Simulation summary

When ZrTi4Co [C2/m] is calculated with r²SCAN+SOC, the MAE per unit volume is 0.026 MJ/m³ and the magnetocrystalline anisotropy energy is 0.017 meV per magnetic atom.
When KCr4VSe8 [P-1] is calculated with HSE06, the calculated lowest direct bandgap is 1.10 eV.
When ZrIrPdCu [Pmmm] is calculated with r²SCAN, the abs(CQ) for Ir is 422 MHz and the max. NQR freq. (Ir) is 221 MHz.
We ran r²SCAN on Ca2La2N3 [C2/m] and found that its magnetization M is 0.0 Bohr magnetons per atom.
When Pd3Cu6Au [P2_1/m] is calculated with r²SCAN, the gold electric field gradient (Vzz) is 3.31 ×10²¹ V/m², the ηQ(Au) is 0.20, the abs(CQ) for Au is 43.8 MHz and the max. NQR freq. (Au) is 22.0 MHz.
We ran r²SCAN on a neutral missing Bi atom (VBi) in half-Heusler MgNiBi (Bi-rich) (remark: ends as Ni on Bi's site beside a vacancy of Ni) and found that its defect formation energy is 2.3 eV.
We ran r²SCAN+U with HSE06's shift on 77.2SiO2-17La2O3-5.8SrO glass (mol%) (remark: a learned potential made the glass) and found that its calculated Tauc-plot optical bandgap is 6.299 eV and its refractive index at a wavelength of 633 nm is 1.700.
We ran r²SCAN on CaPtAuSb2 [P2_1/m] and found that its platinum electric field gradient (Vzz) is -9.65 ×10²¹ V/m² and its ηQ(Pt) is 0.39.
We ran r²SCAN on Cs2K2Au2O [C2/m] and found that its gold electric field gradient (Vzz) is 1.25 ×10²¹ V/m², its ηQ(Au) is 0.97, its abs(CQ) for Au is 16.5 MHz and its max. NQR freq. (Au) is 9.45 MHz.
We ran r²SCAN on Ca2Ir2Al3 [C2/m] and found that its abs(CQ) for Ir is 529 MHz and its max. NQR freq. (Ir) is 270 MHz.
We ran r²SCAN on Ta5Nb3 [P4/mmm] and found that its lowest plasmon energy is 13.68 eV.
We ran r²SCAN+rVV10 on a film of orthorhombic AlGaN2 (010) [wurtzite (10-10)] on monoclinic ZnSiO3 (100) and found that its interface separation energy is 1.97 J m-2 and its dipole potential step across the interface is 0.71 eV.
When the Mössbauer hyperfine parameters of 197Au in Fe5Pd6Au [Immm] is calculated with r²SCAN, the quadrupole splitting (QS) at the Au site is 0.67 mm/s, the gold electric field gradient (Vzz) is 5.79 ×10²¹ V/m² and the ηQ(Au) is 0.77.
When Ag2GeS3 [Cc] is calculated with r²SCAN, the hole-polaron mass m_pol is 1.0 m_e.
We ran HSE06+SOC on p-type conduction in Mg15ZnO16 [P4/mmm] and found that its max. power factor/τ (T = 300 K) is 12 ×10¹⁰ W/(m K² s), its max. power factor/τ (T = 600 K) is 23 ×10¹⁰ W/(m K² s) and its max. power factor/τ (T = 900 K) is 29 ×10¹⁰ W/(m K² s).
When YZrNi10 [Pmmm] is calculated with r²SCAN+SOC, the Y orbital moment for magnetization along the c axis is -0.004 μB and the Zr orbital moment for magnetization along the c axis is -0.006 μB.
When the a-SiO2/Cr3Nb interface is calculated with r²SCAN (remark: a learned potential made the glass), the unrelaxed interfacial separation energy per unit area is 1.747 J m-2.
When Y2IrAuIn4 [Amm2] is calculated with r²SCAN, the abs(CQ) for Au is 181 MHz and the max. NQR freq. (Au) is 94.9 MHz.
When Pb2InNpBr8 [P2/m] is calculated with r²SCAN+rVV10, the magnetization M is 0.3 Bohr magnetons per atom.
When CaMn5O7 [P2_1/m] is calculated with r²SCAN+U, the band gap pressure coefficient is -35.9 meV/GPa, the calculated derivative of the band gap with respect to ln V is 4.52 eV, the calculated dE_g^dir/d ln V is 4.52 eV, the normalized volume derivative of the magnetic moment, (V/M)(dM/dV) is 0.11 and the inverse volume compressibility is 126 GPa.
We ran r²SCAN on Zr2IrGa8 [P4/mmm] and found that its iridium electric field gradient (Vzz) is 8.44 ×10²¹ V/m² and its ηQ(Ir) is 0.00.
When Na3FeSiO4(BO3) [P2_1/m] is calculated with r²SCAN+U shifted to the HSE06 gap, the α at 589 nm (direct transitions only) is 3.4 per μm.
When the rock salt-type NaCl (001)–CuZn (110) interface is calculated with r²SCAN+rVV10, the vertical distance across the interface is 3.16 Å.
When the Mössbauer hyperfine parameters of 197Au in Sr8RhAu2 [C2/m] is calculated with r²SCAN, the quadrupole splitting (QS) at the Au site is -1.28 mm/s, the gold electric field gradient (Vzz) is -12.0 ×10²¹ V/m² and the ηQ(Au) is 0.24.
When NaPbCrCl6 [P-31c] is calculated with r²SCAN+SOC, the magnetocrystalline anisotropy energy is -0.020 meV per magnetic atom.
We ran r²SCAN+rVV10 on MgHg2S3 [Cmc21] and found that its 1D u_rms(Mg) at 0 K is 0.061 Å, its 1D u_rms(Hg) at 0 K is 0.048 Å and its 1D u_rms(S) at 0 K is 0.055 Å.
When Li3CeNp2S6 [C2/m] is calculated with r²SCAN shifted to the HSE06 gap, the calculated offset of the absorption onset above the band gap is 0.84 eV, the direct-transition absorption onset at α = 10 × 10⁴ cm⁻¹ is 2.34 eV, the α at 589 nm (direct transitions only) is 0.83 per μm and the η_max of an ideal 0.5 μm thick solar cell (direct transitions only) is 15.6 %.
We ran r²SCAN+rVV10 on Cu(O2)F2 [C2/m] and found that its calculated band gap is 1.3 eV.
We ran r²SCAN on VPd5Cu2 [I4/mmm] and found that its vanadium electric field gradient (Vzz) is -2.35 ×10²¹ V/m², its ηQ(V) is 0.03, its abs(CQ) for V is 2.96 MHz, its max. NQR freq. (V) is 0.634 MHz, its copper electric field gradient (Vzz) is -0.32 ×10²¹ V/m² and its ηQ(Cu) is 0.36.
When Fe4Co4Ni5 [I4/m] is calculated with r²SCAN+SOC, the MAE per unit volume is 0.15 MJ/m³, the magnetocrystalline anisotropy energy is 0.010 meV per magnetic atom, the anisotropy field Ba is 0.20 T, the dimensionless magnetic hardness (κ) is 0.24 and the BH_max limit is 265 kJ/m³.
When the Mössbauer hyperfine parameters of 197Au in Sr5Pd2Au2 [Cmce] is calculated with r²SCAN, the quadrupole splitting (QS) at the Au site is -0.17 mm/s, the gold electric field gradient (Vzz) is -1.60 ×10²¹ V/m² and the ηQ(Au) is 0.21.
We ran r²SCAN on MnGaSe3 [C2/m] and found that its AFM ordering temperature (TN) is 70 K, its molecular-field ordering temperature is 231 K, its θCW is -248 K, its total magnon bandwidth W_mag is 31 meV and its maximum spin-wave velocity is 10 km s⁻¹.